1. cubic Cu$_4$RhTi (space group F$\bar{4}$3m, no. 216): AM05 DOS within ~0.4 eV of E$_F$ 0.647 states/eV per atom
2. hexagonal Fe$_3$As (space group P6$_3$/mmc, no. 194), (10$\bar{1}$0) surface, 13.0 Å thick film: PET-OMat-S (machine-learned potential) surface energy 0.95 J/m²
3. tetragonal Y$_4$P$_3$Se (space group I4/mmm, no. 139), neutral phosphorus self-interstitial, 32-atom simulation cell: r2SCAN+SOC DOS within ~0.4 eV of E$_F$ 0.239 states/eV per atom
4. ZrTe, isolated sheet: GGA-PBEsol WF 3.67 eV
5. tetragonal Ir$_6$Ti$_2$B (space group P4/mmm, no. 123): GGA-PBEsol DOS within ~0.4 eV of E$_F$ 0.373 states/eV per atom
6. tetragonal LiNaSeO$_4$ (space group I$\bar{4}$, no. 82), substitutional nitrogen impurity at the oxygen site, 25% N-doped: DFT-LDA net spin magnetisation per cell 1 μB, largest single-site spin moment (m$_{max}$) 0.292 μB
7. Nb2Co3Cu (space group Ama2): MACE-MPA-0 (machine-learned potential) lowest zone-center optical phonon frequency (negative if imaginary) 75.94 1/cm
8. monoclinic Cd$_4$Se$_2$STe (space group Cm, no. 8): GGA-PBEsol (remark: doubtful: the gap is so narrow that the bands may be inverted) conduction-band effective mass 0.05 m₀
9. tetragonal RuZr$_4$ (space group I4/m, no. 87), neutral vacant ruthenium site, 25-atom supercell, Ru-rich conditions: PET-OMat-S (machine-learned potential) ΔE$_f$ 2.05 eV
10. Pb2GeBr6 (space group P-31m), sheet, 1 layer: HSE03 conduction band minimum below the vacuum level 4.02 eV
11. orthorhombic Cu$_4$Sr$_2$GeAs$_3$ (space group C222, no. 21): GGA-PBEsol (remark: doubtful: it relaxed to a cell whose proportions differ from the given one's by over 8%) DOS within ~0.4 eV of E$_F$ 0.309 states/eV per atom
12. AuAl (space group P63/mcm), (0001) surface, 4.8 Å film: MACE-MPA-0 (machine-learned potential) surface energy 0.74 J/m²
13. cubic BiK$_3$ (space group Fm$\bar{3}$m, no. 225), substitutional selenium impurity at the bismuth site, on 1 of 8 sublattice sites: r2SCAN meta-GGA a 8.601 Å, average bond length at the dopant site (8 nearest neighbors) 3.546 Å, relative change in volume per atom -0.099 %
14. tetragonal AlLuHF$_5$ (space group I4mm, no. 107): r2SCAN+D4 (remark: doubtful: it includes the strain energy of another functional's geometry) ΔH$_{mix}$ relative to LuAlF$_6$ (Fm$\bar{3}$m) and LuAlH$_6$ (Fm$\bar{3}$m) 4.611 meV per atom
15. orthorhombic NiPd$_2$CoFe$_2$Mn$_2$ (space group Fmmm, no. 69): r2SCAN meta-GGA net spin moment 2.08 μB/atom
16. monoclinic SnCu$_2$Te$_3$ (space group Cm, no. 8), substitutional sulfur impurity at the tellurium site (next to 3 Cu and 1 Sn), on 1 of 15 sublattice sites: PET-OMat-S (machine-learned potential) substitutional energy -0.25 eV
17. monoclinic GaAlAg$_4$Y$_6$ (space group C2/m, no. 12): r2SCAN meta-GGA calculated density 6.196 g/cc, average nearest-neighbour interatomic distance 3.090 Å, a 15.36 Å, b 5.118 Å, c-axis length 8.852 Å, interaxial angle β in the conventional cell 125.1 °
18. CrCo4 (space group I4/m): SevenNet-0 (machine-learned potential) elastic stiffness constant C$_{44}$ 81.41 GPa, Poisson's ratio (Voigt–Reuss–Hill average) 0.342, polycrystalline longitudinal sound velocity 4.777 km/s, isotropic aggregate V$_S$ 2.344 km/s, Θ$_D$ (elastic) 357.3 K
19. trigonal Al$_4$GaInP$_6$ (space group P3m1, no. 156): HSEsol calculated largest gap near E$_F$ 1.704 eV, calculated E$_{LUMO}$ − E$_{HOMO}$ 1.704 eV
20. CaIrB (space group C2/m): GGA-PBEsol V/N 17.6 Å^3/atom
21. tetragonal CuWTa$_2$ (space group P4/mmm, no. 123): r2SCAN meta-GGA DOS within ~0.2 eV of E$_F$ 0.841 states/eV per atom, average Fermi velocity 3.155 10⁵ m/s
22. Zr5Sb3Se (space group P63/mcm), Bi substituting for Sb, 1 in 12: r2SCAN meta-GGA DOS within ~0.4 eV of E$_F$ 0.560 states/eV per atom
23. triclinic Sn$_2$Hg$_2$Cu$_4$Te$_7$I (space group P1, no. 1), middle pair: SevenNet-0 (machine-learned potential) (remark: doubtful) E$_{int}$ of the pair (< 0 for attraction) 0.020 eV
24. BaAuGe2 (space group Cmcm): DFT-LDA (remark: doubtful: it includes the strain energy of another functional's geometry) formation enthalpy -0.61 eV per atom
25. rhombohedral Ni$_2$Ru$_5$ (space group R$\bar{3}$m, no. 166), (11$\bar{2}$0) surface, 6.6 Å thick film: HSE03 (remark: doubtful: it includes the strain energy of another functional's geometry) surface energy 2.73 J/m²
26. tetragonal Al$_2$IrRu$_3$Ta$_2$ (space group P4mm, no. 99), (110) surface, 10.8 Å thick film: BLYP (remark: doubtful: it includes the strain energy of another functional's geometry) surface energy 1.39 J/m²
27. Ruddlesden-Popper Fe$_2$Sr$_3$O$_6$, (101) surface, 3.7 Å thick film: PBEsol+DMFT (remark: not the ground state) calculated band-gap energy 3.69 eV
28. orthorhombic Rh$_2$Zr (space group Pnma, no. 62), (100) surface, 5.5 Å thick film: GGA-PBEsol surface energy 2.32 J/m²
29. SnGe4Si (space group I-4m2): GGA-PBEsol elastic stiffness constant C$_{44}$ 48.95 GPa, Poisson's ratio (Voigt–Reuss–Hill average) 0.246, calculated Vickers hardness (empirical relation) 5.994 GPa, polycrystalline longitudinal sound velocity 4.851 km/s, isotropic aggregate V$_S$ 2.816 km/s, Θ$_D$ (elastic) 321.7 K
30. rhombohedral Hf$_2$MgC (space group R$\bar{3}$m, no. 166), (11$\bar{2}$0) surface, 6.5 Å thick film: GGA-PBEsol DOS within ~0.2 eV of E$_F$ 0.856 states/eV per atom
31. CsCl-type InRh, substitutional tin impurity at the indium site, on 1 of 16 sublattice sites: vdW-DF-cx DOS within ~0.4 eV of E$_F$ 0.546 states/eV per atom
32. monoclinic Ag$_2$CO$_3$, substitutional zirconium impurity at the silver site, on 1 of 12 sublattice sites: r2SCAN meta-GGA substitutional energy -3.16 eV